DFT results

According to r²SCAN, rhombohedral Sc₄RhZn₂In (R-3m, No. 166) has an electrons per atom (filled shells, Sc 3d) of 2.0, a band centre from the Fermi level (filled shells, Sc 3d) of -1.84 eV, an electrons per atom (filled shells, Rh 4d) of 8.4, a band centre from the Fermi level (filled shells, Rh 4d) of -2.78 eV, an electrons per atom (filled shells, Zn 3d) of 9.9 and a band centre from the Fermi level (filled shells, Zn 3d) of -7.37 eV.
At the r²SCAN level, rhombohedral CaZr₄S₈ (R-3m, No. 166) shows a volume of 23.7 Å³/atom.
At the r²SCAN level, cubic La₁₂Ru₆In (Im-3, No. 204) shows a quadrupole coupling size (Ru) of 78.7 MHz, a highest NQR line (Ru) of 21.7 MHz and a field gradient Vzz (In) of 0.00 ×10²¹ V/m².
At the r2SCAN+U level, orthorhombic Fr₂CoF₅ (Pmmm, No. 47) shows an energy above hull of 0.0 meV/atom, a density of 5.46 g/cm³ and a formation energy with spin-orbit coupling of -2.627 eV/atom.
According to r2SCAN+rVV10, orthorhombic Ba₃InAs₃ (Pnma, No. 62) has a mean electron effective mass of 0.42 m_e.
At the r²SCAN level, Mg3Ni (P42/mnm) shows a field gradient Vzz (Ni) of -1.50 ×10²¹ V/m², a field gradient's asymmetry (Ni) of 0.19, a quadrupole coupling size (Ni) of 5.87 MHz and a highest NQR line (Ni) of 2.95 MHz.
According to r2SCAN+rVV10, C10H10N4O2 (P-1) has a distance to the next valence band of 0.02 eV.
At the r²SCAN level, monoclinic Zr₃Ti₂TaN₆ (C2/m, No. 12) shows a plasma frequency of 7.42 eV, a rms Fermi velocity of 7.78 ×10⁵ m/s, a resistivity times mean free path of 7.26 ×10⁻¹⁶ Ω m², a lowest plasma frequency of 7.29 eV, a highest plasma frequency of 7.66 eV and a resistivity times mean free path along best axis of 6.90 ×10⁻¹⁶ Ω m².
At the r2SCAN+rVV10 level, trigonal TlEu₂S₃ (P-3m1, No. 164) shows a nearest neighbours (Eu–S) of 2.78 Å and a nearest neighbours (Tl–S) of 3.24 Å.
At the r²SCAN level, monoclinic Ba₃ZnIrO₆ (C2/c, No. 15) shows a site moments (Ir) of 0.47 μB.
At the r²SCAN level, monoclinic U₃ZrC₄ (P2/c, No. 13) shows a volume of 14.9 Å³/atom.
At the r2SCAN+rVV10 level, C10H10OS (P-1) shows an electrons per atom (filled shells, C 2p) of 2.9, a band centre from the valence band top (filled shells, C 2p) of -4.61 eV, an electrons per atom (filled shells, H 1s) of 0.7, a band centre from the valence band top (filled shells, H 1s) of -5.79 eV, an electrons per atom (filled shells, O 2p) of 4.1 and a band centre from the valence band top (filled shells, O 2p) of -4.60 eV.
At the r2SCAN+rVV10 level, Cs2NaDyBr6 (Fm-3m) shows a distance to the next valence band of 0.00 eV.
According to r²SCAN, tetragonal La₂CrPd₃As₄ (P-4m2, No. 115) has a plasma frequency of 3.29 eV, a rms Fermi velocity of 4.82 ×10⁵ m/s, a resistivity times mean free path of 23.6 ×10⁻¹⁶ Ω m², a lowest plasma frequency of 2.10 eV, a highest plasma frequency of 3.75 eV and a resistivity times mean free path along best axis of 18.2 ×10⁻¹⁶ Ω m².
At the r²SCAN level, monoclinic Ba₂LaAg₅O₆ (C2/m, No. 12) shows a distance to the next valence band of 0.13 eV.
At the r²SCAN level, tetragonal AuSn₄ (I4₁/a, No. 88) shows a permittivity at 633 nm (ε1) of -26 and a permittivity at 633 nm (ε2) of 27.